Ir8Pt (I4/mmm), O_i (q = 0), 27-site supercell, μ_Ir at the Ir-rich limit
functional: GGA-PBEsol
formation energy: 2.87 eV

Y5CS5 (C2/m)
functional: SevenNet-0 (machine-learned potential)
enthalpy of formation: -1.82 eV atom⁻¹

Ti3Zr2C2N3 (C2/m), (100) surface, 9.0 Å film
functional: vdW-DF-cx
remark: doubtful: it includes the strain energy of another functional's geometry
surface formation energy: 4.08 J/m^2

MgLaRu2Ge2 (P4mm), neutral Ge-on-Ru antisite, 24-atom cell, from the pure elements
functional: optB88-vdW
remark: doubtful: it includes the strain energy of another functional's geometry
formation energy: 1.84 eV

(100) RbKMgH4 surface (I4mm), 4.1 Å thick layer
functional: GGA-PBEsol
E_vac − E_CBM: 0.78 eV

PbGeO4 (Pnc2)
functional: TM
excess enthalpy over a mechanical mixture of Pbcn PbO2 and Pbcn GeO2: 69.27 meV atom⁻¹

EuPt2 (Fd-3m), Ir substituting for Pt, 1 in 16
functional: GGA-PBEsol
substitution energy E_sub: 0.70 eV

Fe4Pd4Ni5, slab cut parallel to the (100) plane, film thickness ~9 Å, plane indexed on the ordered lattice, Mn replacing the outermost Fe atoms
functional: HISS
maximum atom-resolved spin moment: 4.407 μ_B

Pb4At7I (Cm)
functional: r2SCAN+rVV10
electron effective mass m*: 0.23 mₑ

LaSc3N2O3 (Cm)
functional: GGA-PBEsol
excess enthalpy over a mechanical mixture of C2/m La4N2O3 and C2/m Sc4N2O3: 73.29 meV atom⁻¹

YFBr2, V_Y (q = 0) in a sheet, supercell of 36 atoms
functional: GGA-PBEsol
ionization energy: 6.65 eV

(100) KMnSb surface (P4/nmm), 9.1 Å thick layer
functional: GGA-PBEsol
remark: not the ground state
average nearest-neighbor distance ⟨dNN⟩: 2.857 angstrom
height difference between the highest and lowest nuclei in the film: 7.448 angstrom
smallest interatomic separation: 2.560 angstrom

Mg2Zn2SeTe3 (Pm), Cl substituting for Se, 1 in 4
functional: GGA-PBEsol
calculated maximum gap around the Fermi energy: 0.982 eV
calculated E_gap (HOMO-LUMO): 0.000 eV

(110) fluorite-type radium difluoride surface, 6.7 Å thick layer
functional: r²SCAN
calculated min. direct gap: 5.833 eV

ordered In0.5Ga0.5S (P6_3mc), 2D slab, N = 3 layers
functional: r2SCAN+D4
remark: doubtful
E_vac − E_CBM: 5.14 eV

wurtzite CdO (P63mc)
functional: GGA-PBEsol
cell parameter a: 3.638 angstrom
unit cell dimension c: 5.686 angstrom
ρ_calc: 6.544 g cm⁻³
average nearest-neighbor distance ⟨dNN⟩: 2.192 angstrom
smallest interatomic separation: 2.192 angstrom
observed: CdO (cubic, Fm-3m): density = 8150 kg/m³, or 8.15 g/cm³ (298 K)